Calculated properties

## MoCeO4Cl (space group Pc)
r2SCAN+U results
E_hull: 0.0 meV/atom
theoretical density: 5.03 g cm⁻³

## wurtzite MnO
r2SCAN+U results
shear modulus G: 25.9 GPa
Young's modulus E: 72.4 GPa
transverse contraction ratio: 0.40
theoretical density: 4.43 g cm⁻³
K: 118 GPa
A^U: 0.05
experiment: MnO (cubic, Fm-3m): Young's modulus = 173 GPa (polycrystal, 293 K), Poisson's ratio = 0.313 (293 K, polycrystal average from single-crystal data); MnO (manganosite, Fm-3m): density = 5.4 g/cm³, bulk modulus = 153 GPa (single crystal, 298 K, adiabatic); MnO (rock salt, Fm-3m): shear modulus = 68.9 GPa (single crystal, 303 K, Hill average from single-crystal constants, resonance)